r2SCAN meta-GGA gives a Ga atom (bonded to 4 O at 1.81 to 1.84 Å) in amorphous InGaZnO4 (cooled at 3 K/ps) (defect-free, quenched sample 7) (remark: such values missed their lab check; a learned potential made the glass) a NQCC C_Q for Ga-71 of -5.6 MHz and an electric field gradient asymmetry parameter of 0.73.